am-InGaZnO4, O atom (bonded to 1 In, 1 Ga and 2 Zn at 1.92 to 2.26 Å), defect-free, quenched sample 7 by HSE06 on r²SCAN geometries (remark: such values missed their lab check; a learned potential made the glass) -> electric quadrupole coupling constant C_Q of the O-17 nucleus -1.35 MHz